crystal  space group  case  theory  remark  result
MgPb3I8  P2/m, No. 10  sheet, 2 layers  PBE+D3(BJ)  -  CBM depth below vacuum 3.57 eV
PdNiSi2  Pmc21, No. 26  (010)-oriented surface, 11.7 Å film  GGA-PBEsol  -  mean density of states in a window of roughly ±0.2 eV centred on E_F 0.476 states/eV per atom
ferroelectric LiNbO3  -  (11-20)-oriented surface, 7.8 Å film  r²SCAN  -  ionization potential 7.52 eV
ordered InSe0.5S0.5  -  neutral In vacancy (next to 1 In and 3 S) in a sheet, 36-atom cell, from the pure elements  r²SCAN  doubtful: it includes the strain energy of another functional's geometry  formation enthalpy 3.78 eV
AlBN2  P3m1, No. 156  (11-20)-oriented surface, 4.3 Å film  PBE0@PBE  -  calculated lowest direct band-gap energy E_dir 3.951 eV
D019 NbCo3  -  (0001)-oriented surface, 6.2 Å film  GGA-PBEsol  doubtful: it includes the strain energy of another functional's geometry  surface energy γ 3.01 J m⁻²
In3AlGa2P3As3  Cm, No. 8  -  GGA-PBEsol  -  cell length a 7.047 Å; lattice constant b 12.21 Å; c lattice constant 7.101 Å; crystal density 4.773 g/cm³; mean NN distance 2.468 Å; conventional-cell β 109.3 degrees
SnPtS2Se2  P2/m, No. 10  sheet, 2 layers  r²SCAN+rVV10  -  cleaving energy 0.31 J m⁻²
KH2OBr2Cl  Pc, No. 7  -  MACE-MPA-0 (machine-learned potential)  -  formation energy from the elements -1.11 eV per atom
ordered W0.5Mo0.5SSe  P3m1, No. 156  Bi substituting for Se (site 1 of 4), 1 in 12  GGA-PBE  doubtful: it includes the strain energy of another functional's geometry  substitution energy 2.05 eV
ordered Sn0.25Ge0.75S0.5Se0.5  Pm, No. 6  neutral Sn vacancy, 32-atom cell  LDA  -  calculated width of the largest electronic gap close to E_F 0.723 eV; calculated E_LUMO − E_HOMO 0.000 eV
MoNbS4  -  sheet  GGA-PBE  -  cell length a 3.281 Å; lattice constant b 5.688 Å; mean NN distance 2.432 Å; height difference Δz between the highest and lowest atoms 3.124 Å; average nearest-neighbor distance around Nb (CN = 6) 2.465 Å
InN  -  C substituting for N, 12.5% C  GGA-PBE  doubtful  net spin magnetisation per cell 0.273 Bohr magnetons; highest spin magnetic moment among all atomic sites 0.065 Bohr magnetons
Ni2MnSi  Fm-3m  neutral Si-on-Ni antisite, 32-atom cell, from the pure elements  GGA-PBEsol  -  formation enthalpy 1.33 eV
Hf2Zr2S5Se3  Cm  -  PBE+D3(BJ)  -  direction-averaged hole mass m_h (harmonic mean) 0.328 mₑ
Mo3Sn  -  (0001) film, about 9 Å thick  GGA-PBEsol  -  mean density of states in a window of roughly ±0.2 eV centred on E_F 0.467 states/eV per atom
WS2  -  neutral antisite S on the W sublattice in a sheet, 36-atom cell, W-rich  PET-OMat-S (machine-learned potential)  -  formation enthalpy 7.07 eV
Ga2Al2P3Cl3  -  (100) film, about 10 Å thick (on the ordered crystal's own axes), with N for the outermost P  GGA-PBEsol  -  CBM depth below vacuum 4.38 eV
ordered ZnS0.5Se0.5  P63mc, No. 186  (10-10)-oriented surface, 16.8 Å film  PBE0@PBE  -  ionization potential 6.62 eV
Mg2Cd2ZnHgO6  Cm  -  r²SCAN  -  calculated band gap 0.55 eV
YSc2AlN4  P2  neutral Y vacancy (site 1 of 2), 32-atom cell, from the pure elements  GGA-PBE  -  formation enthalpy 8.05 eV
ordered In0.5Ga0.5AlO3  Cm, No. 8  neutral Al vacancy (6-fold site), 30-atom cell  GGA-PBE  -  average outward relaxation of the first-neighbor shell around the defect 0.313 Å; maximum host-atom displacement 0.518 Å
La6In8ICl  I4/m  -  GGA-PBEsol  -  formation energy from the elements -0.87 eV per atom
IrPdSi2  Pmn21, No. 31  (100)-oriented surface, 5.3 Å film  GGA-PBE  -  mean density of states in a window of roughly ±0.4 eV centred on E_F 0.388 states/eV per atom